DFT results

V2CuGa [P21/m], (010) surface, 7.8 Å film | PBEsol | D(E) averaged from about 0.2 eV below to about 0.2 eV above E_F 0.769 states/eV per atom
MoCo2Pt, (100)-oriented film, around 7 angstroms thick, outermost cobalt swapped out for iridium | r2SCAN | D(E) averaged from about 0.2 eV below to about 0.2 eV above E_F 0.750 states/eV per atom | DOS spin polarization near E_F -25.53 % | largest on-site spin moment 1.838 μB
Y2PdCuAl4 [No. 38], (0 1 0) facet, film thickness 4.2 Å | PBEsol | D(E) averaged from about 0.2 eV below to about 0.2 eV above E_F 0.762 states/eV per atom
ScZrIn [I4mm], (100) surface, 4.9 Å film | r2SCAN | D(E) averaged from about 0.2 eV below to about 0.2 eV above E_F 1.317 states/eV per atom
AgCu3Al2 [No. 156], (11-20) facet, film thickness 4.1 Å | HSE06 | D(E) averaged from about 0.2 eV below to about 0.2 eV above E_F 0.415 states/eV per atom
ZrTi2Nb6 [No. 12], (0 1 0) facet, film thickness 4.6 Å | HSE12s (remark: doubtful) | D(E) averaged from about 0.2 eV below to about 0.2 eV above E_F 1.040 states/eV per atom
IrRh2Pt [No. 123], (1 1 0) facet, film thickness 7.6 Å | TM | D(E) averaged from about 0.2 eV below to about 0.2 eV above E_F 1.510 states/eV per atom
La2Ni2Ga [No. 65], (1 1 0) facet, film thickness 11.3 Å | rev-vdW-DF2 | D(E) averaged from about 0.2 eV below to about 0.2 eV above E_F 0.773 states/eV per atom
ordered ZnGa1.5Al1.5 [No. 71], (0 1 0) facet, film thickness 9.9 Å | HSE06 (remark: doubtful) | D(E) averaged from about 0.2 eV below to about 0.2 eV above E_F 0.328 states/eV per atom
Y3AuZn2 [No. 164] | mBEEF | D(E) averaged from about 0.2 eV below to about 0.2 eV above E_F 0.648 states/eV per atom
RuIr2NiAl4 [No. 99], (1 1 0) facet, film thickness 8.4 Å | BLYP | D(E) averaged from about 0.2 eV below to about 0.2 eV above E_F 0.468 states/eV per atom
ZrIrPdAl [No. 216], (1 1 0) facet, film thickness 9.0 Å | HLE17 | D(E) averaged from about 0.2 eV below to about 0.2 eV above E_F 0.659 states/eV per atom
IrCo [No. 187], (11-20) facet, film thickness 6.6 Å | HISS | D(E) averaged from about 0.2 eV below to about 0.2 eV above E_F 0.258 states/eV per atom | DOS spin polarization near E_F 19.29 % | largest on-site spin moment 2.373 μB
Au5Ag6Zn [No. 71], (0 0 1) facet, film thickness 6.0 Å | HSE06 (remark: doubtful) | D(E) averaged from about 0.2 eV below to about 0.2 eV above E_F 0.256 states/eV per atom
NbBSe [R-3m] | LDA | D(E) averaged from about 0.2 eV below to about 0.2 eV above E_F 0.247 states/eV per atom
Ba2PtAuAl4 [Amm2] | HISS | D(E) averaged from about 0.2 eV below to about 0.2 eV above E_F 0.425 states/eV per atom